{"formula": "a-InGaO (In:Ga = 1:5)", "case": "O atom (bonded to 1 In and 2 Ga; 2.17 Å from the defect) at an O vacancy (charge 0; the missing O was bonded to 1 In and 2 Ga; nearest metals Ga at 1.3 Å, Ga at 1.8 Å, In at 2.4 Å, Ga at 3.3 Å and Ga at 3.6 Å)", "xc": "LAK on r2SCAN geometries", "remark": "such values missed their lab check; a learned potential made the glass", "C_Q(¹⁷O) [MHz]": 5.49}
{"formula": "a-Al₂O₃ on a-SiO₂", "case": "Al atom (bonded to 5 O at 1.77 to 2.09 Å; 4.6 Å from the defect's centre; 1.8 Å into the amorphous Al2O3 from the interface) at interstitial H (charge +1; 0.1 Å into the amorphous Al2O3 from the interface) in a stack", "xc": "HSE06 hybrid DFT", "remark": "one small model of the interface; includes a wider rearrangement of the stack", "ground-state Al partial charge from intrinsic atomic orbitals [e]": 1.33}
{"formula": "gas-phase reaction TiEt(OMe)3 → Ti(OMe)3 + Et", "xc": "a collision-limit estimate on CCSD(T)//PBE0-D3(BJ)", "remark": "not checked against measurements", "log₁₀ of the upper-bound high-pressure-limit rate coefficient in s⁻¹ at 200 °C": -5.2, "log₁₀ of the upper-bound high-pressure-limit rate coefficient in s⁻¹ at 300 °C": -0.8, "log₁₀ of the upper-bound high-pressure-limit rate coefficient in s⁻¹ at 400 °C": 2.3}
{"formula": "amorphous 1:4:1 indium-gallium-zinc oxide", "case": "O atom (bonded to 1 In and 2 Ga at 1.86 to 2.19 Å), undefected host, quenched structure no. 3", "xc": "HSE06 on r2SCAN geometries", "remark": "such values missed their lab check; a learned potential made the glass", "C_Q(¹⁷O) [MHz]": 3.97}
{"formula": "TiN(001)/a-SiO₂/TiN(001) (+1.7 O/nm²)", "case": "O atom (bonded to 2 Si at 1.62 to 1.65 Å with an angle of 127°; 2.8 Å from the defect's centre; 4.3 Å into the amorphous SiO2 from the electrode's outer plane) at N on O's site (1.9 Å into the amorphous SiO2 from the electrode's outer plane) in a stack", "xc": "r2SCAN ΔSCF", "remark": "atoms' shifts narrowly missed their lab check; one small model of the interface", "ΔBE (O 1s, same atom, with defect minus without) [eV]": -0.51}
{"formula": "dissociation of adsorbed Si₃H₈ into SiH₃SiHSiH₃* and H* on Si-terminated NiSi₂(111) bearing 5.2 CH₂CHCH₂ per nm²", "case": "1.15 nm² surface supercell", "xc": "rev-vdW-DF2", "remark": "not checked against measurements; the surface itself rearranges; the layer has a lower arrangement that the search missed; the search may have missed a lower arrangement of the layer", "reaction energy with each species adsorbed separately [eV]": 0.35}
{"formula": "SiHCl₃ on bare La₂O₃(0001) in its hexagonal polymorph", "case": "coverage 0.83 per nm², reacted: split into SiHCl2 (on La and O) and Cl (on La), 1 Si-Cl bond opened", "xc": "r2SCAN+rVV10", "remark": "not checked against measurements; other products may be lower", "reactive adsorption energy relative to the gas-phase molecule (negative = exothermic) [eV]": -2.59}
{"formula": "Si dangling bond (backed by two C and one N) with an added O near the nitrided SiO₂/4H-SiC(112̄0) interface", "case": "4H-SiC side, 0.7 Å from interface no. 2", "xc": "HSE06 hybrid DFT", "remark": "one site in one model; one charge is only metastable; a lower structure may be missing; the passivant also bonds to other atoms; this method missed its lab check", "(+1/0) charge transition level above the VBM of 4H-SiC [eV]": -0.64}
{"formula": "HF-mediated cleavage, with HCl, of the Si–O bond in the SiO_xN_y cluster Si(NH₂)₂(OH)–OSiH₃ in aqueous solution", "case": "with 3 extra water molecules treated explicitly, 1 mol L⁻¹ preassembled etchant, via an associative pathway", "xc": "PBE0-D3(BJ)/SMD//B3LYP-D4", "remark": "this method missed its lab check; the change with temperature is unreliable; probably overstates the barrier, as another protonated group would leave first; another path, with a much lower barrier, may be taken instead", "log10 of the pseudo-first-order Eyring rate constant per bond in s⁻¹ at 80 °C and 1 mol/L preassociated etchant": 7.6}
{"formula": "Σ3 (111)[11̄0] symmetric tilt CSL boundary in CsCl-type NiAl with Al substituted by Ta", "case": "solute swapped for an Al atom 1.8 Å from the plane of the boundary, one per 0.57 nm² of boundary area", "xc": "r2SCAN meta-GGA", "remark": "not checked against measurements", "solute binding energy relative to a substitutional site in bulk NiAl, negative if bound [eV]": -0.52}
{"formula": "W adatom on monolayer WSe₂, biaxial tensile strain ε = 1.5%, single-adatom limit", "xc": "r2SCAN+rVV10", "remark": "the adatom is metastable, as it's lower once it enters or rearranges the surface", "shortest distance to an Se atom at the most stable adsorption site [Å]": 2.56, "vertical adatom height in the most favourable adsorption site, referenced to the clean surface's outermost atom [Å]": 1.62, "Bader charge at the lowest-energy site [e]": 0.43, "abs(ms) of the adatom from Hirshfeld partitioning, lowest-energy adsorption site [Bohr magnetons]": 4.25}
{"formula": "TaN(001)/a-SiO₂/TaN(001) (+4.0 O/nm²)", "case": "added O atom (bonded to 4 Ta at 2.04 to 2.10 Å; 3.3 Å into the electrode from the electrode's outer plane) at interstitial O (3.3 Å into the electrode from the electrode's outer plane) in a stack", "xc": "PBEsol ΔSCF on r2SCAN geometries", "remark": "atoms' shifts narrowly missed their lab check; one small model of the interface; includes a wider rearrangement of the stack; the shift's zero is unsure by a few tenths of an eV; includes this model's interface dipole", "O 1s XPS peak shift toward higher binding energy relative to the mean line of defect-free a-SiO₂ at 3–5.5 Å from the metal [eV]": -1.05, "initial-state term of ΔEB(O 1s) relative to the mean EB at 3–5.5 Å from the metal in defect-free amorphous SiO₂ [eV]": 0.96, "O 1s ΔBE, final-state part (ref. mean line 3–5.5 Å from the metal in defect-free a-SiO₂) [eV]": -2.01}
{"formula": "water-induced splitting of the B(OH)₂-OSi(OH)₃ cluster (borosilicate glass model) at its B-O linkage in aqueous medium", "case": "no further explicit waters, etchant at 1 mol/L, direct path with no adduct", "xc": "DLPNO-CCSD(T)/CBS//B3LYP-D4 plus ωB97M-V/SMD solvation", "remark": "this method missed its lab check", "complexation free energy at 25 °C (reactant complex minus separated reactants) [kJ/mol]": 10.5, "relative free energy of the transition state with respect to the separated reactants, one B-O bond forms, another B-O bond breaks and H transfers, 25 °C [kJ/mol]": 149.3, "Gibbs free energy of the product complex relative to the separated reactants at 25 °C [kJ/mol]": 9.0}
{"formula": "β-Si3N4(0001) with 6.0 NH2 and 6.0 NH per nm²", "case": "band of the wag of NH2 bonded to Hf and Si (mixed with the twist of NH2 bonded to Hf and Si; the highest in wavenumber of 3 such; one mode per cell) at the reacting site before the step N-H* + N-HfCl3* → (N)2HfCl2* + HCl (earlier: HfCl4 binds at N-H and loses Cl as HCl), 1.5 nm² cell", "xc": "r2SCAN+rVV10", "participation of the named motion in the band [%]": 65}
{"formula": "amorphous Ga-Zn oxide (Ga:Zn = 5:1)", "case": "Zn atom (bonded to 4 O at 1.94 to 2.06 Å), defect-free, quenched sample 5", "xc": "HSE06 on r2SCAN geometries", "remark": "such values missed their lab check; a learned potential made the glass", "electric quadrupole interaction constant C_Q(⁶⁷Zn) [MHz]": -14.8}
{"formula": "NH₂-functionalized (101) face of α-cristobalite SiO₂ (4.9 groups/nm²)", "case": "band of the Si-N stretch of NH2 bonded to Si (mixed with the motion of the slab's own bonds; 4 modes per cell) at the reacting site after the step N-H* + HfCl4 → N-HfCl3* + HCl, 1.6 nm² supercell", "xc": "GGA-PBEsol", "remark": "not checked against measurements; one of several forms of this termination; the product may have lower forms", "absolute IR intensity A per cell (E-field perpendicular to the surface) [km/mol]": 73}